First-principles data

Q: What does r2SCAN+rVV10 give for Ag2CdSiTeS3 [Cm]?
A: The mass density is 5.07 g/cm^3, the energy above the lowest-energy combination of other phases is 79 meV/atom and the E_coh is 3.47 eV atom⁻¹.

Q: What does r2SCAN+rVV10 give for tetragonal ordered Mg0.8Cd0.2Te [No. 82]?
A: The mass density is 4.19 g/cm^3, the energy above the lowest-energy combination of other phases is 2 meV/atom and the E_coh is 3.04 eV atom⁻¹.

Q: What does r2SCAN meta-GGA give for ThSiO4 [I41/amd]?
A: The mass density is 6.65 g/cm^3, the energy above the lowest-energy combination of other phases is -19 meV/atom and the E_coh is 7.29 eV atom⁻¹.
Experiment gives it a density of 6.63 g/cm³ (α, zircon type (thorite), grown from tungstate melt).

Q: What does r2SCAN meta-GGA give for RbAlP [P63/mmc]?
A: The mass density is 2.53 g/cm^3, the energy above the lowest-energy combination of other phases is 222 meV/atom, the E_coh is 2.99 eV atom⁻¹ and the density of states at the Fermi energy is 0.14 per eV per atom.

Q: What does r2SCAN meta-GGA give for monoclinic Ga2Ca3N4 [No. 15]?
A: The mass density is 4.27 g/cm^3, the energy above the lowest-energy combination of other phases is -37 meV/atom and the E_coh is 4.38 eV atom⁻¹.
Experimentally, it has a density of 4.211 g/cm³ (α, monoclinic, X-ray density).

Q: What does r2SCAN+rVV10 give for tetragonal CdAs2 [No. 98]?
A: The mass density is 5.83 g/cm^3, the energy above the lowest-energy combination of other phases is -25 meV/atom and the E_coh is 2.62 eV atom⁻¹.
In experiments on it, the density is 5.88 g/cm³ (tetragonal).

Q: What does r2SCAN meta-GGA give for DyNi2Ga [Pna21]?
A: The mass density is 9.28 g/cm^3, the energy above the lowest-energy combination of other phases is 15 meV/atom and the density of states at the Fermi energy is 0.69 per eV per atom.

Task: estimate the r2SCAN meta-GGA result for rhombohedral Sc2SiI2 [No. 166].
Answer: mass density 4.23 g/cm^3, energy above the lowest-energy combination of other phases 20 meV/atom and E_coh 4.20 eV atom⁻¹

Task: estimate the r2SCAN+rVV10 result for cubic ScTe [No. 225].
Answer: mass density 5.70 g/cm^3, energy above the lowest-energy combination of other phases 76 meV/atom, E_coh 4.65 eV atom⁻¹ and density of states at the Fermi energy 0.73 per eV per atom
When ScTe (hexagonal, P63/mmc) is measured, the density is 5.65 g/cm³ (298 K).

Task: estimate the r2SCAN meta-GGA result for orthorhombic Ag3Pt [No. 47].
Answer: mass density 12.94 g/cm^3, energy above the lowest-energy combination of other phases 27 meV/atom, E_coh 3.59 eV atom⁻¹ and density of states at the Fermi energy 0.33 per eV per atom

Q: What does r2SCAN+rVV10 give for Ag3VO4 [I-42m]?
A: The mass density is 6.11 g/cm^3, the energy above the lowest-energy combination of other phases is 46 meV/atom and the E_coh is 4.46 eV atom⁻¹.

Task: estimate the r2SCAN meta-GGA result for Y4Fe2InGe4 [C2/m].
Answer: mass density 6.45 g/cm^3, energy above the lowest-energy combination of other phases 11 meV/atom, E_coh 4.69 eV atom⁻¹ and density of states at the Fermi energy 0.38 per eV per atom